{"formula": "ordered CdSe0.5S0.5", "sg": "P3m1", "case": "(10-10) surface, outermost layer CdSe, subsurface CdS and, on the other side, outermost layer CdS, subsurface CdSe", "xc": "r2SCAN+rVV10", "average surface energy [J/m2]": 0.47, "energy of occupied surface states above the valence band maximum [eV]": 0.13, "directionally averaged mean tensile surface stress f [N/m]": 0.1}